Simulation summary

Crystal; Space group; Functional; Remark; Bulk elastic modulus [GPa]
tetragonal intermetallic BaIn2Ga2; I4/mmm; DFT-PBEsol; -; 48
rhombohedral Sb2SiTe4; R-3m; rev-vdW-DF2; -; 37
monoclinic ordered Ba0.5Sr0.5SnS2; P2/m; PET-OMat-S (machine-learned potential); -; 50
orthorhombic francium copper oxide FrCuO2; Cmcm; PBEsol+U; -; 33
triclinic AsGa4In2NP4; P1; DFT-PBEsol; -; 83
tetragonal intermetallic Ag8Al; I4/mmm; DFT-PBEsol; -; 120
hexagonal CHfNTi; P-6m2; PET-MAD-S 1.6 (machine-learned potential); -; 234
CsLi5Bi2; P3m1; PET-MAD-S 1.6 (machine-learned potential); -; 16
monoclinic zinc nitride ZnN6; C2; DFT-PBEsol; -; 17
TiIr2; Cmmm; PET-OMat-S (machine-learned potential); -; 255
hexagonal SScSeTl; P-6m2; SevenNet-l3i5 (machine-learned potential); -; 43
Sc6S2Se2Te5; C2/m; rVV10; -; 31
rhombohedral lutetium scandium oxide LuSc3O6; R3; DFT-PBEsol; -; 178
CsRb3N6I2; P4; DFT-PBEsol; -; 16
Nb2AuC; P63/mmc; DFT-HSE06; -; 210
orthorhombic intermetallic W3ZnCd2Al6; Fmmm; DFT-PBEsol; doubtful: it relaxed to a cell whose proportions differ from the given one's by over 8%; 154
hexagonal AlCu2GeLa2; P-6m2; PET-OMat-S (machine-learned potential); -; 66
trigonal BaIrO6Si; P312; DFT-PBEsol; doubtful; 112
BaLaScHfO6; R3; DFT-PBEsol; -; 125
tetragonal calcium yttrium sulfide CaYS2; P4/mmm; DFT-r2SCAN; -; 81
trigonal intermetallic YGa3Al2; P-3m1; MACE-MPA-0 (machine-learned potential); -; 73
monoclinic Pb5S5TeZn; Cm; PET-OMat-S (machine-learned potential); -; 28
rhombohedral AsLu2Te; R-3m; DFT-PBEsol; -; 78
tetragonal ordered KCaSb0.5As0.5; P4mm; DFT-PBEsol; -; 21